Simulation summary

Compound & Space group & Case & Theory & Remark & Calculated band gap [eV] & measured \\
\hline
InS & R-3m, no. 166 & sheet, number of layers: 4 & DFT (LDA) & - & 0.91 & bulk InS (orthorhombic, Pnnm): band gap 1.9 eV \\
TaRh3 & - & (111) film, about 11 Å thick, with Zn for the outermost Rh & PBEsol+DMFT & - & 0.00 & - \\
V$_5$Cr$_4$Ni(101) & P4/mmm, no. 123 & 5.7 Å thick film & HISS & - & 0.00 & - \\
CaAu$_2$Si$_2$ & - & (100) film, t ≈ 11 Å, outermost Au atoms replaced with Cu & DFT (PBEsol) & - & 0.00 & - \\
YWO$_4$(010) & C2/c, no. 15 & 10.9 Å thick film & DFT (r2SCAN) & - & 0.00 & - \\
HgZn$_2$S$_3$(11-20) & R3m, no. 160 & 5.8 Å thick film & HSEsol & - & 2.91 & - \\
NpN & Fm-3m & (001) surface, 14.4 Å film & DFT (LDA) & - & 0.00 & bulk NpN (NaCl type, Fm-3m): band gap 0 eV (metallic, no gap) \\
Sr$_2$Ca$_4$La(11-20) & P3m1, no. 156 & 7.8 Å thick film & DFT (PBEsol) & - & 0.00 & - \\
Ti2TaVO8 & Imm2 & - & hybrid DFT (HSE06) & doubtful & 2.19 & - \\
NdTeCl(001) & P4/nmm, no. 129 & 8.0 Å thick film & v2-sregTM & - & 0.55 & - \\
RbSr2TaO5 & Immm & (010) surface, 12.5 Å film & hybrid DFT (HSE06) & - & 3.09 & - \\
NbVC(010) & C2/m, no. 12 & 9.0 Å thick film & hybrid DFT (HSE06) & - & 0.00 & - \\